DFT results

Crystal  Symmetry  Functional  Result  experimental value
W2RhC  P63/mmc  GGA-PBEsol  single-crystal elastic constant C33 527.0 GPa; single-crystal elastic constant C44 125.3 GPa; Poisson's ratio νH in the Hill approximation 0.313; longitudinal wave velocity of the polycrystalline aggregate 5.598 km s⁻¹; aggregate shear-wave velocity VS 2.920 km s⁻¹; elastic Debye temperature θD 415.5 K  -
Al2Se2Te  I41md  GGA-PBEsol  single-crystal elastic constant C33 40.05 GPa; single-crystal elastic constant C44 18.23 GPa; Poisson's ratio νH in the Hill approximation 0.216; longitudinal wave velocity of the polycrystalline aggregate 3.380 km s⁻¹; aggregate shear-wave velocity VS 2.033 km s⁻¹; elastic Debye temperature θD 220.6 K  -
AlGaSnI6  R3  rVV10  single-crystal elastic constant C33 21.11 GPa; single-crystal elastic constant C44 5.49 GPa; maximum phonon frequency at Γ (simulation cell) 347.7 1/cm; mixing energy relative to Ga2SnI6 and Al2SnI6 in the R3 structure -13.87 meV atom⁻¹; Poisson's ratio νH in the Hill approximation 0.290  -
TiNi2P2  I4/mmm  GGA-PBEsol  single-crystal elastic constant C33 323.2 GPa; single-crystal elastic constant C44 22.26 GPa; polarization-averaged intraband plasma energy 3.180 eV; basal-plane Drude plasma energy ħω_p 3.272 eV; intraband plasma frequency ωp (E ∥ c) 2.988 eV; direction-averaged ρλ 18.93 10⁻¹⁶ Ω m²  -
Co2IrSi3  P4/mmm  HSE  single-crystal elastic constant C33 536.0 GPa; single-crystal elastic constant C44 57.07 GPa; Poisson's ratio νH in the Hill approximation 0.369; longitudinal wave velocity of the polycrystalline aggregate 6.133 km s⁻¹; aggregate shear-wave velocity VS 2.792 km s⁻¹; elastic Debye temperature θD 419.2 K  -
CaAgZnSi2  I-4m2  HSEsol  single-crystal elastic constant C33 170.7 GPa; single-crystal elastic constant C44 62.40 GPa; Poisson's ratio νH in the Hill approximation 0.237; longitudinal wave velocity of the polycrystalline aggregate 5.627 km s⁻¹; aggregate shear-wave velocity VS 3.303 km s⁻¹; elastic Debye temperature θD 415.3 K  -
HfTiN2O  I4mm  GGA-PBEsol  single-crystal elastic constant C33 269.4 GPa; single-crystal elastic constant C44 22.30 GPa; Poisson's ratio νH in the Hill approximation 0.383; longitudinal wave velocity of the polycrystalline aggregate 6.269 km s⁻¹; aggregate shear-wave velocity VS 2.731 km s⁻¹; elastic Debye temperature θD 368.5 K  -
GaSnO2  R-3m  GGA-PBEsol  single-crystal elastic constant C33 357.7 GPa; single-crystal elastic constant C44 28.27 GPa; polarization-averaged intraband plasma energy 6.385 eV; basal-plane Drude plasma energy ħω_p 7.698 eV; direction-averaged ρλ 16.75 10⁻¹⁶ Ω m²; ab-plane ρ × λ 11.63 10⁻¹⁶ Ω m²  -
BaCaLa2Au  P4/mmm  GGA-PBEsol  single-crystal elastic constant C33 56.40 GPa; single-crystal elastic constant C44 11.96 GPa; Poisson's ratio νH in the Hill approximation 0.309; longitudinal wave velocity of the polycrystalline aggregate 3.069 km s⁻¹; aggregate shear-wave velocity VS 1.615 km s⁻¹; elastic Debye temperature θD 156.9 K  -
SnZr3STe7  P3m1  rVV10  single-crystal elastic constant C33 34.70 GPa; single-crystal elastic constant C44 7.97 GPa; Poisson's ratio νH in the Hill approximation 0.293  -
Hf3S3Se2Te  P3m1  rVV10  single-crystal elastic constant C33 42.26 GPa; single-crystal elastic constant C44 10.24 GPa; Poisson's ratio νH in the Hill approximation 0.242  -
Zr2PdAu3Al2  P3m1  GGA-PBEsol  single-crystal elastic constant C33 272.6 GPa; single-crystal elastic constant C44 57.47 GPa; Poisson's ratio νH in the Hill approximation 0.328; longitudinal wave velocity of the polycrystalline aggregate 4.649 km s⁻¹; aggregate shear-wave velocity VS 2.354 km s⁻¹; elastic Debye temperature θD 301.0 K  -
RbCaSbCl6  P312  HISS+SOC  single-crystal elastic constant C33 12.02 GPa; single-crystal elastic constant C44 5.71 GPa; Poisson's ratio νH in the Hill approximation 0.335; longitudinal wave velocity of the polycrystalline aggregate 2.830 km s⁻¹; aggregate shear-wave velocity VS 1.411 km s⁻¹; elastic Debye temperature θD 144.9 K  -
NbRu5  P-62m  HSE  single-crystal elastic constant C33 599.9 GPa; single-crystal elastic constant C44 172.2 GPa; Poisson's ratio νH in the Hill approximation 0.273; longitudinal wave velocity of the polycrystalline aggregate 6.760 km s⁻¹; aggregate shear-wave velocity VS 3.775 km s⁻¹; elastic Debye temperature θD 520.1 K  -
4H-silicon carbide  -  GGA-PBEsol  single-crystal elastic constant C33 546.3 GPa; single-crystal elastic constant C44 157.1 GPa; Poisson's ratio νH in the Hill approximation 0.173; HV (empirical estimate) 28.10 GPa; longitudinal wave velocity of the polycrystalline aggregate 12.09 km s⁻¹; aggregate shear-wave velocity VS 7.598 km s⁻¹  C33 565 GPa (hexagonal (4H, 6H), single crystal, one value given for both 4H and 6H), C44 169 GPa (hexagonal (4H, 6H), single crystal, one value given for both 4H and 6H), Poisson's ratio 0.21 (4-layer polytype, 298 K, 4H or 6H polytype), Knoop hardness 23.9 GPa (4-layer polytype, ceramic, 300 g load, mixed 4H/6H, powder with 0.98 wt% O, 3.12 g/cm3), longitudinal speed of sound 13.5 km/s (4H); SiC (phase not stated): transverse speed of sound 7.27 km/s
CaAu4ZnIn  I-4m2  HSE  single-crystal elastic constant C33 157.1 GPa; single-crystal elastic constant C44 11.22 GPa; Poisson's ratio νH in the Hill approximation 0.401; longitudinal wave velocity of the polycrystalline aggregate 3.135 km s⁻¹; aggregate shear-wave velocity VS 1.272 km s⁻¹; elastic Debye temperature θD 159.0 K  -
SrBi2O6  P-31m  GGA-PBEsol  single-crystal elastic constant C33 80.62 GPa; single-crystal elastic constant C44 35.47 GPa; Poisson's ratio νH in the Hill approximation 0.305; longitudinal wave velocity of the polycrystalline aggregate 4.290 km s⁻¹; aggregate shear-wave velocity VS 2.274 km s⁻¹; elastic Debye temperature θD 300.1 K  -
CsScCdF6  P312  HSE  single-crystal elastic constant C33 25.29 GPa; single-crystal elastic constant C44 8.92 GPa; Poisson's ratio νH in the Hill approximation 0.330; longitudinal wave velocity of the polycrystalline aggregate 3.340 km s⁻¹; aggregate shear-wave velocity VS 1.683 km s⁻¹; elastic Debye temperature θD 204.1 K  -
MgAg2PbS4  P-42m  GGA-PBEsol  single-crystal elastic constant C33 68.06 GPa; single-crystal elastic constant C44 20.20 GPa; Poisson's ratio νH in the Hill approximation 0.393; longitudinal wave velocity of the polycrystalline aggregate 3.902 km s⁻¹; aggregate shear-wave velocity VS 1.641 km s⁻¹; elastic Debye temperature θD 191.6 K  -
Mo2Se3Te  P-6m2  HSE06+D3(BJ)  single-crystal elastic constant C33 90.38 GPa; single-crystal elastic constant C44 34.37 GPa; Poisson's ratio νH in the Hill approximation 0.186  -
NaAsSe2  R-3m  GGA-PBEsol  single-crystal elastic constant C33 66.54 GPa; single-crystal elastic constant C44 25.50 GPa; Poisson's ratio νH in the Hill approximation 0.248; longitudinal wave velocity of the polycrystalline aggregate 4.186 km s⁻¹; aggregate shear-wave velocity VS 2.424 km s⁻¹; elastic Debye temperature θD 283.2 K  -
HfMoSi  P-62m  HSE  single-crystal elastic constant C33 266.5 GPa; single-crystal elastic constant C44 117.9 GPa; Poisson's ratio νH in the Hill approximation 0.295; longitudinal wave velocity of the polycrystalline aggregate 5.574 km s⁻¹; aggregate shear-wave velocity VS 3.006 km s⁻¹; elastic Debye temperature θD 393.4 K  -
ordered Rb0.5K1.5NaAs  P3m1  GGA-PBEsol  single-crystal elastic constant C33 24.98 GPa; single-crystal elastic constant C44 9.38 GPa; Poisson's ratio νH in the Hill approximation 0.241; longitudinal wave velocity of the polycrystalline aggregate 3.430 km s⁻¹; aggregate shear-wave velocity VS 2.002 km s⁻¹; elastic Debye temperature θD 206.9 K  -
Hf2CSi  P63/mmc  HSE  single-crystal elastic constant C33 323.7 GPa; single-crystal elastic constant C44 131.6 GPa; Poisson's ratio νH in the Hill approximation 0.221; longitudinal wave velocity of the polycrystalline aggregate 5.557 km s⁻¹; aggregate shear-wave velocity VS 3.326 km s⁻¹; elastic Debye temperature θD 439.9 K  -
Sn3Ge3N8  R-3m  GGA-PBEsol  single-crystal elastic constant C33 428.9 GPa; single-crystal elastic constant C44 103.0 GPa; Poisson's ratio νH in the Hill approximation 0.258; HV (empirical estimate) 17.32 GPa; longitudinal wave velocity of the polycrystalline aggregate 7.076 km s⁻¹; aggregate shear-wave velocity VS 4.040 km s⁻¹  -
MgHf2B6  P6/mmm  GGA-PBEsol  single-crystal elastic constant C33 432.3 GPa; single-crystal elastic constant C44 200.1 GPa; Poisson's ratio νH in the Hill approximation 0.140; longitudinal wave velocity of the polycrystalline aggregate 7.698 km s⁻¹; aggregate shear-wave velocity VS 4.980 km s⁻¹; elastic Debye temperature θD 764.4 K  -
ordered AuMg0.5Zn0.5  P4/mmm  HSE  single-crystal elastic constant C33 121.1 GPa; single-crystal elastic constant C44 57.43 GPa; Poisson's ratio νH in the Hill approximation 0.351  -
NaAg2InCl6  R3  GGA-PBEsol  single-crystal elastic constant C33 39.75 GPa; single-crystal elastic constant C44 7.70 GPa; Poisson's ratio νH in the Hill approximation 0.394; longitudinal wave velocity of the polycrystalline aggregate 3.348 km s⁻¹; aggregate shear-wave velocity VS 1.402 km s⁻¹; elastic Debye temperature θD 164.4 K  -
CoNi4Al5  P4/mmm  GGA-PBEsol  single-crystal elastic constant C33 220.7 GPa; single-crystal elastic constant C44 133.5 GPa; Poisson's ratio νH in the Hill approximation 0.307; longitudinal wave velocity of the polycrystalline aggregate 6.797 km s⁻¹; aggregate shear-wave velocity VS 3.589 km s⁻¹; elastic Debye temperature θD 527.2 K  -
CuSnAs2  I-42d  GGA-PBEsol  single-crystal elastic constant C33 85.49 GPa; single-crystal elastic constant C44 19.73 GPa; Poisson's ratio νH in the Hill approximation 0.410  -
Pb7S3Se4  R3m  GGA-PBEsol  single-crystal elastic constant C33 80.52 GPa; single-crystal elastic constant C44 49.12 GPa; Poisson's ratio νH in the Hill approximation 0.266; longitudinal wave velocity of the polycrystalline aggregate 3.472 km s⁻¹; aggregate shear-wave velocity VS 1.962 km s⁻¹; elastic Debye temperature θD 216.0 K  -
CaIn2P2  R-3m  r²SCAN  single-crystal elastic constant C33 113.7 GPa; single-crystal elastic constant C44 34.70 GPa; Poisson's ratio νH in the Hill approximation 0.233; longitudinal wave velocity of the polycrystalline aggregate 5.038 km s⁻¹; aggregate shear-wave velocity VS 2.972 km s⁻¹; elastic Debye temperature θD 335.9 K  -